Computed values

crystal & symmetry & case & functional & spread of the onset of absorption between polarisations [eV] & absorption coefficient at 589 nm [per μm] & limiting solar efficiency of a film 500 nm thick [%] & electronic permittivity by independent particles \\
\hline
CuCd2GaTe4 & No. 121 & gap: own, wavelength: 589, thickness: 500 & r2SCAN with independent particles and HSEsol's gap & 0.01 & 6.92 & 31.7 & 8.57 \\